According to r²SCAN, an H atom (of a hydroxyl; nearest O at 0.984 and 1.99 Å; its O has Ga at 1.90 Å (which has 4 O), Ga at 2.05 Å (5 O)) at interstitial H (charge +1; as a hydroxyl; nearest metals Ga at 2.4 Å, Ga at 2.4 Å, Ga at 2.8 Å, Zn at 3.0 Å and Ga at 3.1 Å) in amorphous In-Ga-Zn oxide (In:Ga:Zn = 1:4:1) (remark: such values missed their lab check, which had only other elements; a learned potential made the glass) has a nuclear quadrupole coupling constant C_Q of ²H of 0.237 MHz and a quadrupolar asymmetry parameter η_Q of 0.07.
According to LAK on r2SCAN geometries, an H atom (neighbours Ga at 1.68 Å (which has 3 O), Zn at 1.94 Å (3 O); nearest O at 2.84 and 2.88 Å) at an O vacancy holding one H (charge +1; as H on metal; the missing O was bonded to 1 Ga and 2 Zn; nearest metals Ga at 1.8 Å, Zn at 1.9 Å, Zn at 2.4 Å, Zn at 3.3 Å and Zn at 3.4 Å) in amorphous gallium-zinc oxide (1:2 Ga:Zn) (remark: such values missed their lab check, which had only other elements; a learned potential made the glass) has a nuclear quadrupole coupling constant C_Q of ²H of 0.071 MHz and a quadrupolar asymmetry parameter η_Q of 0.04.
At the LAK on r2SCAN geometries level, an H atom (neighbours Zn at 1.78 Å (which has 5 O), In at 1.92 Å (6 O); nearest O at 2.50 and 2.57 Å) at interstitial H (charge -1; as H on metal; nearest metals Zn at 1.8 Å, In at 1.9 Å, In at 2.9 Å, In at 3.3 Å and In at 3.4 Å) in amorphous phase of In-Ga-Zn-O with 10:1:1 cation stoichiometry (remark: such values missed their lab check, which had only other elements; a learned potential made the glass; the structure isn't a minimum in HSE06; usually not the lowest form at this charge) shows a nuclear quadrupole coupling constant C_Q of ²H of 0.039 MHz and a quadrupolar asymmetry parameter η_Q of 0.55.
At the r²SCAN level, an H atom (of a hydroxyl; nearest O at 1.005 and 1.66 Å; its O has Zn at 2.05 Å (which has 4 O), Zn at 2.06 Å (4 O), Zn at 2.09 Å (4 O)) at interstitial H (charge +1; as a hydroxyl; nearest metals Zn at 2.3 Å, Zn at 2.4 Å, Zn at 2.8 Å, Zn at 2.9 Å and In at 2.9 Å) in amorphous phase of In-Ga-Zn-O with 1:3:6 cation stoichiometry (remark: such values missed their lab check, which had only other elements; a learned potential made the glass) shows a nuclear quadrupole coupling constant C_Q of ²H of 0.185 MHz and a quadrupolar asymmetry parameter η_Q of 0.10.
According to HSE06 on r2SCAN geometries, an H atom (neighbours Zn at 1.64 Å (which has 4 O), In at 2.22 Å (5 O), In at 2.25 Å (5 O); nearest O at 2.40 and 2.48 Å) at an O vacancy with one H 2.9 Å away (charge -1; as H on metal; the missing O was bonded to 2 In, 1 Ga and 1 Zn; the metals nearest to the vacant site are Ga at 1.4 Å, In at 2.0 Å, In at 2.2 Å, Zn at 2.4 Å and Ga at 3.2 Å) in amorphous phase of In-Ga-Zn-O with 3:1:1 cation stoichiometry (remark: such values missed their lab check, which had only other elements; a learned potential made the glass; the structure isn't a minimum in HSE06; it may ionize in a larger cell; metals trap two of the electrons, and in HSE06 such forms are almost never as stable as charge +1) has a nuclear quadrupole coupling constant C_Q of ²H of 0.055 MHz and a quadrupolar asymmetry parameter η_Q of 0.38.
According to r²SCAN, an H atom (of a hydroxyl; nearest O at 0.993 and 1.69 Å; its O has Zn at 1.91 Å (which has 4 O), Zn at 1.99 Å (4 O), Ga at 2.35 Å (5 O)) at interstitial H (charge +1; as a hydroxyl; nearest metals Zn at 2.2 Å, Zn at 2.5 Å, Ga at 2.7 Å, Zn at 2.7 Å and Ga at 2.8 Å) in amorphous gallium-zinc oxide (1:1 Ga:Zn) (remark: such values missed their lab check, which had only other elements; a learned potential made the glass; includes a lasting rearrangement of the glass) has a nuclear quadrupole coupling constant C_Q of ²H of 0.210 MHz and a quadrupolar asymmetry parameter η_Q of 0.07.
According to r²SCAN, an H atom (neighbours Zn at 1.61 Å (which has 3 O), Zn at 1.76 Å (4 O); nearest O at 2.60 and 2.71 Å) at interstitial H (charge -1; as H on metal; nearest metals Zn at 1.6 Å, Zn at 1.8 Å, Zn at 3.1 Å, Zn at 3.2 Å and Ga at 3.3 Å) in amorphous gallium-zinc oxide (1:5 Ga:Zn) (remark: such values missed their lab check, which had only other elements; a learned potential made the glass; usually not the lowest form at this charge) has a nuclear quadrupole coupling constant C_Q of ²H of 0.090 MHz and a quadrupolar asymmetry parameter η_Q of 0.02.
At the LAK on r2SCAN geometries level, an H atom (neighbours In at 1.75 Å (which has 4 O), In at 2.21 Å (4 O); nearest O at 2.79 and 2.85 Å) at an O vacancy holding one H (charge -1; as H on metal; the missing O was bonded to 4 In; nearest metals In at 1.9 Å, In at 2.0 Å, In at 2.3 Å, In at 2.9 Å and Zn at 3.7 Å) in amorphous indium-zinc oxide (5:1 In:Zn) (remark: such values missed their lab check, which had only other elements; a learned potential made the glass; it may ionize in a larger cell; metals trap two of the electrons, and in HSE06 such forms are almost never as stable as charge +1) shows a nuclear quadrupole coupling constant C_Q of ²H of 0.055 MHz and a quadrupolar asymmetry parameter η_Q of 0.30.
At the r²SCAN level, an H atom (neighbours Zn at 1.63 Å (which has 3 O), Zn at 1.64 Å (3 O); nearest O at 2.41 and 2.53 Å) at interstitial H (charge -1; as H on metal; nearest metals Zn at 1.6 Å, Zn at 1.6 Å, Zn at 2.6 Å, Zn at 2.7 Å and Zn at 2.9 Å) in amorphous indium-zinc oxide (1:5 In:Zn) (remark: such values missed their lab check, which had only other elements; a learned potential made the glass; the structure isn't a minimum in HSE06; usually not the lowest form at this charge; includes a lasting rearrangement of the glass) shows a nuclear quadrupole coupling constant C_Q of ²H of 0.061 MHz and a quadrupolar asymmetry parameter η_Q of 0.62.
At the HSE06 on r2SCAN geometries level, an H atom (neighbours Ga at 1.56 Å (which has 3 O), Ga at 2.08 Å (4 O); nearest O at 2.39 and 2.51 Å) at an O vacancy with one H 3.0 Å away (charge +1; as H on metal; the missing O was bonded to 2 In and 2 Ga; the metals nearest to the vacant site are In at 2.2 Å, Ga at 2.4 Å, Ga at 2.4 Å, In at 2.8 Å and Ga at 3.4 Å) in amorphous indium-gallium oxide (1:1 In:Ga) (remark: such values missed their lab check, which had only other elements; a learned potential made the glass) shows a nuclear quadrupole coupling constant C_Q of ²H of 0.077 MHz and a quadrupolar asymmetry parameter η_Q of 0.21.
According to r²SCAN, an H atom (neighbours Ga at 1.72 Å (which has 3 O), In at 1.96 Å (5 O); nearest O at 2.59 and 2.69 Å) at an O vacancy holding one H (charge -1; as H on metal; the missing O was bonded to 1 In and 2 Ga; nearest metals In at 1.9 Å, Ga at 2.0 Å, Ga at 2.8 Å, Ga at 3.5 Å and Ga at 3.6 Å) in amorphous indium-gallium oxide (1:5 In:Ga) (remark: such values missed their lab check, which had only other elements; a learned potential made the glass; it may ionize in a larger cell; metals trap two of the electrons, and in HSE06 such forms are almost never as stable as charge +1) has a nuclear quadrupole coupling constant C_Q of ²H of 0.068 MHz and a quadrupolar asymmetry parameter η_Q of 0.09.
At the LAK on r2SCAN geometries level, an H atom (neighbours Ga at 1.73 Å (which has 4 O), In at 1.92 Å (4 O), In at 2.35 Å (6 O); nearest O at 2.28 and 2.37 Å) at interstitial H (charge -1; as H on metal; nearest metals Ga at 1.7 Å, In at 1.9 Å, In at 2.3 Å, Zn at 3.2 Å and Ga at 3.5 Å) in amorphous In-Ga-Zn oxide (In:Ga:Zn = 3:1:2) (remark: such values missed their lab check, which had only other elements; a learned potential made the glass; usually not the lowest form at this charge) shows a nuclear quadrupole coupling constant C_Q of ²H of -0.044 MHz and a quadrupolar asymmetry parameter η_Q of 0.86.